Formula & Symmetry & Case & Functional & Remark & Result \\
\hline
a-Al$_{2}$O$_{3}$-coated a-InGaZnO$_{4}$ & - & O atom (bonded to 1 Ga at 1.90 Å, 1 Zn at 1.97 Å and 2 In at 2.15 to 2.25 Å; 3.2 Å from the defect's centre; 7.0 Å into the amorphous InGaZnO4 from the other interface) at an O vacancy with added 2 H (charge +2; 6.8 Å into the amorphous InGaZnO4 from the interface) in a stack & PBEsol ΔSCF on HSE06 geometries & atoms' shifts narrowly missed their lab check; one small model of the interface; includes a wider rearrangement of the stack; atoms move off their sites & O 1s binding energy shift with respect to the same atom without the defect 0.58 eV; initial-state O 1s binding energy shift relative to the same atom in the defect-free structure 0.47 eV; core-hole screening contribution to the O 1s shift with respect to the same atom in the absence of the defect 0.11 eV \\
amorphous LaAlO3 & - & one Ar atom, at one cell's lowest site, centred 2.37 Å from the nearest atom of the undisturbed glass, closest contact Ar to O 2.74 Å & r²SCAN+rVV10 & not checked against measurements; a learned potential made the glass & E$_{sol}$ (vs. free gas, < 0 if bound) 0.51 eV; ΔZPE of dissolution 0.03 eV \\
bare Al(111) & - & F atom (bonded to W, and to Al of the surface; one of 3 alike) of intact adsorbed WF6, coverage 0.91 per nm² & r²SCAN ΔSCF on r²SCAN+rVV10 geometries & not checked against measurements; partly dissociated, with a bond stretched by over 18%; at best metastable, as a reacted form is lower & F 1s binding energy shift relative to F bonded to W in gas-phase WF$_{6}$ (work function of the adsorbate-free surface added) -4.25 eV; F 1s BE shift, initial-state part (adsorbate-free surface WF added, reference: F bonded to W in gas-phase WF$_{6}$) -1.67 eV; electronic relaxation part of the work-function-corrected fluorine 1s XPS shift vs. F attached to W in WF$_{6}$ vapour (Φ of the adsorbate-free surface added) -2.58 eV \\
second transition state in the aqueous cleavage of the Si-N bond of Si(SiH3)2(NH2)-NHSiH3 (a cluster model of silicon-rich nitride) by F⁻ & - & 3 further explicit waters, etchant at 1 mol/L, associative path; at this point: H transfer & ωB97M-V/SMD//B3LYP-D4 & - & Wiberg bond index of the Si–N bond to the leaving group 0.47; intrinsic atomic orbital partial charge on the central silicon atom 1.04 e; IAO-derived partial atomic charge on the N being displaced -1.04 e \\
diffusion of the pair of substitutional Ta and a vacancy on Ni sites along the Σ5 (310)[001] symmetric tilt grain boundary in CsCl-type NiAl & - & - & RPBE & not checked against measurements & E$_{seg}$ relative to the same defect in bulk NiAl (negative = bound) -1.85 eV \\
Zn on Si's site near the interface of amorphous SiO2 on amorphous InGaZnO4 & - & 0.5 Å into the amorphous SiO2 from interface 2, at a site bonded to 4 O & TASK & one site in one model; one charge is only metastable; includes a wider rearrangement of the stack; involves a charge at which the stack's own anions bond to each other; not converged with the cell's size; the same calculation in HSE06 missed its lab check & trap energy E$_{T}$ − E$_{V}$ for the 0/-1 transition, with respect to the a-InGaZnO$_{4}$ valence band -0.25 eV \\
the gas-phase protolysis Ta(OH)3I2 + H2O → Ta(OH)4I + HI & - & - & transition-state theory with Eckart tunneling on CCSD(T)//ωB97X-D3(BJ) & the same calculation in ωB97M-V missed its lab check on rates; overstated, as the saddle lies below the reactants; its basis overbinds saddles with such heavy atoms, so the barrier is probably too low & log10 k at 100 °C (high-pressure limit, k in cm³ molecule⁻¹ s⁻¹) -12.4; log10 k at 200 °C (high-pressure limit, k in cm³ molecule⁻¹ s⁻¹) -12.8; log10 k at 300 °C (high-pressure limit, k in cm³ molecule⁻¹ s⁻¹) -13.1; log10 k at 400 °C (high-pressure limit, k in cm³ molecule⁻¹ s⁻¹) -13.2 \\
alpha-Al2O3 & R-3c & interstitial Al, net spin 1 μB at charge 0 and 0 μB at charge -1, in a metastable form at charge 0 & HISS & such values missed their lab check & reorganisation energy λ for q = 0, starting at the q = -1 equilibrium geometry 1.45 eV; HR factor, q = 0, starting at the q = -1 geometry 23; energy of the effective phonon mode at charge 0, 1D configuration coordinate for the 0/-1 transition 55 meV; reorganisation energy λ for q = -1, starting at the q = 0 equilibrium geometry 1.72 eV; HR factor, q = -1, starting at the q = 0 geometry 26; energy of the effective phonon mode at charge -1, 1D configuration coordinate for the 0/-1 transition 59 meV \\